Computed values

- TeSe$_{2}$ (space group C2, monoclinic), two-dimensional (2D) nanosheet, 2-layer stack: GW (G0W0@r2SCAN) computed band gap 2.59 eV
- In5AsSb4 (space group I-4), Sn substituting for Sb, 1 in 12: r2SCAN computed occupied-unoccupied gap 0.000 eV
- rhodium diarsenide (space group P2$_{1}$/c, monoclinic), (001) facet, d$_{slab}$ = 11.2 Å: MS2 work function 4.82 eV
- Fe5Sb4 (space group I4/m), (110) surface, 19.6 Å film: PBEsol electronic density of states near the Fermi level (within about 0.2 eV) 0.979 states/eV per atom, spin polarisation in the vicinity of the Fermi level -32.61 %, largest local magnetic moment (spin contribution) 2.084 μB
- Zn$_{3}$S$_{2}$Se (space group P3m1, trigonal), (11$\bar{2}$0) facet, d$_{slab}$ = 7.7 Å: HSE06@PBE computed band gap 3.35 eV
- Ba$_{3}$AlN$_{3}$ (space group P6$_{3}$/m, hexagonal), (0001) facet, d$_{slab}$ = 11.1 Å: HISS computed band gap 1.68 eV
- BeZnSn$_{2}$As$_{4}$ (space group I$\bar{4}$, tetragonal), (100) facet, d$_{slab}$ = 14.3 Å: vdW-DF3-opt2 (remark: doubtful: it includes the strain energy of another functional's geometry) surface formation energy 0.87 J m⁻²
- V$_{3}$SnSe$_{8}$ (space group P$\bar{3}$m1, trigonal): BEEF-vdW (remark: doubtful: the cell and its end members may not have kept one structure) energy of mixing ΔE$_{mix}$ (reference states: SnSe$_{2}$ and VSe$_{2}$, both in space group P$\bar{3}$m1) 78.72 meV/atom
- YSc2InN4 (space group Imma), (110) surface, 6.9 Å film: r2SCAN surface formation energy 1.13 J m⁻²
- Ag$_{2}$Cu$_{5}$ (space group R$\bar{3}$m, rhombohedral), (10$\bar{1}$1) facet, d$_{slab}$ = 11.5 Å: r2SCAN+SOC computed band gap 0.00 eV
- In$_{3}$Al$_{2}$P$_{4}$Sb (space group R3m, rhombohedral): mBEEF directional harmonic mean hole mass ⟨1/m$_{h}$*⟩⁻¹ 0.282 mₑ
- CsRbPdSe$_{2}$ (space group Imm2, orthorhombic): DD-r2SCANH computed largest gap near E$_{F}$ 2.231 eV, computed occupied-unoccupied gap 2.231 eV